First-principles data

compound; space group; functional; result
AlTi8Ge2; C2/m; DFT-r2SCAN; (ρλ)_max (worst transport axis) 44.7 ×10⁻¹⁶ Ω m²
RuSc3Si3; C2/m; DFT-r2SCAN; (ρλ)_max (worst transport axis) 35.7 ×10⁻¹⁶ Ω m²
BiIn5Ca2; Pbam; DFT-r2SCAN; (ρλ)_max (worst transport axis) 15.8 ×10⁻¹⁶ Ω m²
Zr2PN; P63/mmc; DFT-r2SCAN; (ρλ)_max (worst transport axis) 50.4 ×10⁻¹⁶ Ω m²
Al3AuSr3Si2; P-62m; DFT-r2SCAN; (ρλ)_max (worst transport axis) 66.7 ×10⁻¹⁶ Ω m²
Ti2ScSr3O9; P-3m1; DFT-r2SCAN; "(ρλ)_max (worst transport axis) 45.9 ×10⁻¹⁶ Ω m²; spin polarisation of the current -98 %"
VCo2Te6; C2/m; r2SCAN+rVV10; (ρλ)_max (worst transport axis) 61.3 ×10⁻¹⁶ Ω m²
Pd4Zr2HfP4; Pm; DFT-r2SCAN; (ρλ)_max (worst transport axis) 184 ×10⁻¹⁶ Ω m²
TaNi3Zn2; P4/mmm; DFT-r2SCAN; (ρλ)_max (worst transport axis) 12.2 ×10⁻¹⁶ Ω m²
SrLa5Sb6; C2/m; r2SCAN+rVV10; (ρλ)_max (worst transport axis) 42.5 ×10⁻¹⁶ Ω m²
Zn2CuTi3; P4/mmm; DFT-r2SCAN; (ρλ)_max (worst transport axis) 19.2 ×10⁻¹⁶ Ω m²
La9Al3N2; P-3m1; DFT-r2SCAN; "(ρλ)_max (worst transport axis) 27.7 ×10⁻¹⁶ Ω m²; spin polarisation of the current -9 %"
RhSrSb; P21/c; r2SCAN+rVV10; (ρλ)_max (worst transport axis) 82.9 ×10⁻¹⁶ Ω m²
Mg3Ca5; I4/mcm; DFT-r2SCAN; (ρλ)_max (worst transport axis) 17.3 ×10⁻¹⁶ Ω m²
Au12Pd5Ca2; R-3m; DFT-r2SCAN; (ρλ)_max (worst transport axis) 20.7 ×10⁻¹⁶ Ω m²
Ir6Co5Fe; P2/m; DFT-r2SCAN; (ρλ)_max (worst transport axis) 13.3 ×10⁻¹⁶ Ω m²
Ga8Ag2Rh; C2/m; DFT-r2SCAN; (ρλ)_max (worst transport axis) 25.5 ×10⁻¹⁶ Ω m²
La4Sb2AsN2; C2/m; r2SCAN+rVV10; (ρλ)_max (worst transport axis) 190 ×10⁻¹⁶ Ω m²
Ni5Sc6; Immm; DFT-r2SCAN; (ρλ)_max (worst transport axis) 27.5 ×10⁻¹⁶ Ω m²
Mn2Al3; P-1; DFT-r2SCAN; (ρλ)_max (worst transport axis) 32.9 ×10⁻¹⁶ Ω m²
PdAuBi4; I4/mcm; r2SCAN+rVV10; (ρλ)_max (worst transport axis) 18.8 ×10⁻¹⁶ Ω m²
CaPt2Al3; P6/mmm; DFT-r2SCAN; (ρλ)_max (worst transport axis) 21.5 ×10⁻¹⁶ Ω m²
Co2Mg3La4; P2/m; DFT-r2SCAN; (ρλ)_max (worst transport axis) 42.3 ×10⁻¹⁶ Ω m²
CuAs2Se; P3m1; r2SCAN+rVV10; (ρλ)_max (worst transport axis) 30.1 ×10⁻¹⁶ Ω m²
ZnIrCaSi2; I-4m2; DFT-r2SCAN; (ρλ)_max (worst transport axis) 16.2 ×10⁻¹⁶ Ω m²
Au5Ba4Ge3; Cm; DFT-r2SCAN; (ρλ)_max (worst transport axis) 202 ×10⁻¹⁶ Ω m²
IrLaGeO; P4/nmm; DFT-r2SCAN; (ρλ)_max (worst transport axis) 275 ×10⁻¹⁶ Ω m²
InPt4MgSc2; P4/mmm; DFT-r2SCAN; (ρλ)_max (worst transport axis) 9.99 ×10⁻¹⁶ Ω m²
NiErSi2; Cmcm; DFT-r2SCAN; (ρλ)_max (worst transport axis) 20.8 ×10⁻¹⁶ Ω m²
In2Ca5As; I4/mcm; DFT-r2SCAN; (ρλ)_max (worst transport axis) 250 ×10⁻¹⁶ Ω m²
Ga2Pt4NiSc; P4/mmm; DFT-r2SCAN; "(ρλ)_max (worst transport axis) 19.9 ×10⁻¹⁶ Ω m²; spin polarisation of the current 34 %"
CoFeP; P-62m; DFT-r2SCAN; "(ρλ)_max (worst transport axis) 28.7 ×10⁻¹⁶ Ω m²; spin polarisation of the current 53 %"